First-principles data

compound, symmetry, case, functional, result
Sr3CdF8, Pm-3m, -, GGA-PBE, bulk elastic modulus 71 GPa
Sr2MnCoO6, P4/mmm, -0.5% biaxial strain in the (110) plane, PET-OMat-S (machine-learned potential), strain energy 0.430 meV/atom; average in-plane stress (σ_xx + σ_yy)/2 (tensile > 0) -1.233 GPa
NbW2Mo3, No. 12, (010) plane strained biaxially by -0.8%, r2SCAN meta-GGA, lattice parameter a 9.447 Å; lattice constant b 4.543 Å; c 5.457 Å; mass density 12.98 g/cm3; average nearest-neighbor distance 2.723 Å; minimum first-shell distance around W 2.720 Å
Zn2GeSiN4, No. 7, -, GGA-PBEsol, minimum first-shell distance around Zn 2.012 Å; longest Zn bond length in the first coordination shell 2.050 Å